First-principles data

Crystal & Symmetry & System & Functional & Remark & Enthalpy of formation [eV atom⁻¹] & observed \\
\hline
La3Ag3Ga6Al2In & F222 & - & PBEsol & - & -0.54 & - \\
RbPbTlBr6 & P312 & - & HSE06 & - & -1.07 & - \\
Na₂Li₂V₄Se₅S₃ & Cm, No. 8 & - & HSE06 & - & -1.08 & - \\
FePd₈Cu₂ & C2/m, No. 12 & - & PET-OMat-S (machine-learned potential) & - & -0.09 & - \\
heazlewoodite-type Ni₃Se₂ & - & - & r2SCAN & - & -0.29 & formation enthalpy -179.5 kJ/mol (298.15 K, direct reaction calorimetry) \\
In₃AsSb₂ & Cmc2₁, No. 36 & - & PBEsol & - & -0.02 & - \\
CdSe & P4₂/mnm, No. 136 & - & LDA & doubtful: it includes the strain energy of another functional's geometry & -0.47 & CdSe (α, P63mc): formation enthalpy -143.1 kJ/mol (298.15 K, selected value from second and third law evaluations, vapour pressure and EMF) \\
Sc₅Co₂In₄ & Pbam, No. 55 & - & r2SCAN & - & -0.49 & - \\
IrRh₅Pt₄ & P4/mmm, No. 123 & - & LDA & doubtful: it includes the strain energy of another functional's geometry & 0.01 & - \\
Mo₃VSe₅Te₃ & Pm, No. 6 & - & r2SCAN-L & doubtful: it includes the strain energy of another functional's geometry & -0.54 & - \\
La4Ga2Al & R-3m & - & r2SCAN+D3(BJ) & - & -0.43 & - \\
Au2Ag3 & C2/m & - & PET-OMAD-S (machine-learned potential) & - & -0.04 & - \\
NbW₂Mo₄ & I4mm, No. 107 & - & PET-OMAD-S (machine-learned potential) & - & -0.03 & - \\
Ag₃Al & R-3m, No. 166 & - & r2SCAN+rVV10 & doubtful: it includes the strain energy of another functional's geometry & -0.01 & - \\
CaNi₂Ga & P6₃/mmc, No. 194 & - & PBEsol & - & -0.38 & - \\
Ga₂SeS & R3m, No. 160 & - & r2SCAN+D3(BJ) & - & -0.74 & - \\
TaSn3SSe7 & Pm & sheet, 1 layer & MACE-MPA-0 (machine-learned potential) & doubtful: it includes the strain energy of another functional's geometry & -0.46 & - \\
BeZn₃Se₄ & P-43m, No. 215 & - & PET-MAD-S 1.6 (machine-learned potential) & - & -0.88 & - \\
Ge₃C & Imm2, No. 44 & - & r2SCAN & - & 0.42 & - \\
MgSnBi₂ & I-42d, No. 122 & - & HSE06 & - & -0.06 & - \\
Hf₃Ti₂S₅Se₅ & Cm, No. 8 & - & BEEF-vdW & doubtful: it includes the strain energy of another functional's geometry & -1.35 & - \\
W₆Si₃CN₂ & P2, No. 3 & - & r2SCAN-L & - & 0.05 & - \\
MgAl₂Se₄ & I-42m, No. 121 & - & r2SCAN & - & -1.15 & - \\
Cd2HgO3 & Cc & - & SevenNet-0+D3(BJ) (machine-learned potential) & - & -0.84 & - \\
Mg₂Pd₄In₃ & P-3m1, No. 164 & - & r2SCAN+SOC & doubtful: it includes the strain energy of another functional's geometry & -0.59 & - \\
Ce₂Si₇ & Cmmm, No. 65 & - & PBEsol & - & -0.44 & - \\
Zn₂CdHgTe₄ & I-42m, No. 121 & - & r2SCAN & - & -0.46 & - \\
LaInAl & P-6m2, No. 187 & - & PBEsol & - & -0.50 & - \\
Ti₆Sn₂O & P-3m1, No. 164 & - & SevenNet-l3i5 (machine-learned potential) & - & -0.94 & - \\
Cd2OSe & I-42d & - & r2SCAN & - & -0.93 & - \\
Sr₂AsCl & R-3m, No. 166 & - & PBEsol+D3(BJ) & - & -1.93 & - \\
V₂W & Fd-3m, No. 227 & - & HSE06 & - & -0.09 & - \\